{"compound": "amorphous Ga-Zn mixed oxide with a molar Ga-to-Zn ratio of 1:2", "system": "O atom (bonded to 4 Zn; 3.34 Å from the defect) at an O vacancy (charge +2; the missing O was bonded to 1 Ga and 3 Zn; nearest metals Ga at 2.1 Å, Zn at 2.2 Å, Zn at 2.4 Å, Zn at 3.1 Å and Zn at 3.1 Å)", "method": "LAK on r²SCAN geometries", "remark": "such values missed their lab check; a learned potential made the glass", "¹⁷O NMR quadrupolar coupling parameter C_Q [MHz]": 3.29}
{"compound": "an adlayer of atomic F on Ru(0001)", "system": "1.02 nm² cell", "method": "optB88-vdW//rev-vdW-DF2", "average formation energy per adsorbate at a coverage of 15.7 nm⁻², relative to gas-phase F₂ [eV]": -2.70, "average formation energy per adsorbate at a coverage of 19.6 nm⁻², relative to gas-phase F₂ [eV]": -2.22}
{"compound": "Si adatom on Mo/Si-terminated A15 Mo3Si(100)", "system": "most stable termination, unreconstructed", "method": "PBEsol", "remark": "not checked against measurements", "effective formation energy with chemical potentials set by the stoichiometric bulk crystal at 300 °C [eV]": 0.76}
{"compound": "rutile GeO₂", "system": "Ge-site Sn (Sn_Ge), charge state 0, orientational average", "method": "PBEsol (partly with r²SCAN force constants) + T-matrix and Boltzmann transport", "remark": "the same calculation in r2SCAN missed its lab check", "critical defect concentration for a 10% drop in κL at 300 K [cm⁻³]": 6.9e+19}
{"compound": "cubic-derived (Fm-3m) ZrO₂ (110) film with 12 layers of metal ions and vacuum on both sides", "system": "bare surfaces, constrained to its original symmetry", "method": "r²SCAN+rVV10", "remark": "not checked against measurements; keeps its phase only while its symmetry is held; the k-mesh can miss a band edge", "electron affinity E_vac − EC (bulk EC, avg. of both faces) [eV]": 1.75}
{"compound": "5-layer stack of WSe2 in AbA CaC AbA BaB AbA stacking", "system": "stacking written from the bottom layer up, anion sites capitalized", "method": "rev-vdW-DF2 with spin-orbit coupling", "remark": "not checked against measurements", "average electrostatic potential at the atoms of layer 2 relative to those of layer 1 (layers numbered from the bottom) [mV]": 59.7, "average electrostatic potential at the atoms of layer 3 relative to those of layer 2 (layers numbered from the bottom) [mV]": -50.6, "average electrostatic potential at the atoms of layer 4 relative to those of layer 3 (layers numbered from the bottom) [mV]": -1.4, "average electrostatic potential at the atoms of layer 5 relative to those of layer 4 (layers numbered from the bottom) [mV]": -9.3}
{"compound": "gas-phase reaction GaH2F → GaH + HF", "method": "CCSD(T)//PBE0-D3(BJ)", "remark": "not checked against measurements", "enthalpy of activation at 298 K (one step) [kJ mol⁻¹]": 234.4}
{"compound": "the reaction WOCl4(g) + 4 SiH3N(CH3)2(g) → WSi2(s) + 3 CH3NCH2(g) + 2 SiCl2(g) + HCN(g) + CO(g) + 10 H2(g)", "method": "RPBE//rev-vdW-DF2", "remark": "this method missed its lab check, putting depositions too far uphill", "reaction energy from total electronic energies [eV]": 7.48, "ΔG_rxn (200 °C, each gas at 1 bar) [eV]": -1.38, "ΔG_rxn (300 °C, each gas at 1 bar) [eV]": -2.91, "ΔG_rxn (400 °C, each gas at 1 bar) [eV]": -4.46}